First-principles data

Methanesulfonic acid adsorbed on amorphous SiO2 with a methylated surface, used as a model of SiOCH, having 2.8 Si-CH3 and 1.4 OH per square nanometer (A = 1.45 nm² per cell) was studied in HSE06-D3(BJ)//r²SCAN+rVV10 (remark: not checked against measurements; one patch of a glass that a learned potential made; the slab may have a lower form), where its molecular adsorption energy (negative if bound) equals -1.06 eV.